DFT results

Task: estimate the DFT-r2SCAN result for Hf4N5 [I4/m].
Answer: density of states N(E) averaged over approximately EF ± 0.4 eV 0.176 states/eV per atom

Task: estimate the DFT-PBEsol result for neutral V_Co in CoNi3Al2 [P4mm] (supercell of 24 atoms).
Answer: density of states N(E) averaged over approximately EF ± 0.4 eV 0.900 states/eV per atom, spin polarization near the Fermi level -19.62 % and maximum local spin moment 0.860 Bohr magnetons

Task: estimate the r²SCAN+rVV10 result for a sheet of InSbSeTe2 [R-3m] (1 layer) (remark: doubtful).
Answer: ionization potential 5.59 eV

Task: estimate the SG4 result for CdZnGeO4 [Cm].
Answer: calculated largest energy gap near the Fermi level 0.553 eV and calculated ε(lowest unoccupied) − ε(highest occupied) 0.553 eV

Task: estimate the MS-PBEl result for Cu_Si in La3PdAl3Si2 [P31m] (on 1 of 12 sublattice sites).
Answer: density of states N(E) averaged over approximately EF ± 0.4 eV 0.472 states/eV per atom

Task: estimate the AM05 result for Hf3ZnO [Cmcm].
Answer: density of states N(E) averaged over approximately EF ± 0.4 eV 0.620 states/eV per atom

Q: What does DFT-HSE06 give for Cu2SiTe3 [Cm]?
A: The density of states N(E) averaged over approximately EF ± 0.4 eV is 0.071 states/eV per atom.

Q: What does r²SCAN+D3(BJ)-ATM give for the (100) surface of Ga2AlSb3 [Cmc21] (19.4 Å film) (remark: doubtful: it includes the strain energy of another functional's geometry)?
A: The surface energy σ is 0.59 J/m2.

Task: estimate the HSE03 result for a neutral Se vacancy (site 3 of 6) in NbMo3Se6Te2 [P3m1] (36-atom cell).
Answer: density of states N(E) averaged over approximately EF ± 0.4 eV 0.268 states/eV per atom

Q: What does TASK give for the (010) facet of NaHClBr [Cm] (6.6 Å slab) (remark: doubtful: the result may have an error that comes from the set-up or the analysis)?
A: The calculated Eg^dir is 6.846 eV.

Task: estimate the DFT-r2SCAN result for CoPdPt2Se6 [R-3].
Answer: B0 65 GPa

Task: estimate the rVV10 result for a free-standing 2D crystal of In2Ga2Se3Te [Pm] (2L).
Answer: calculated VBM–CBM gap 0.58 eV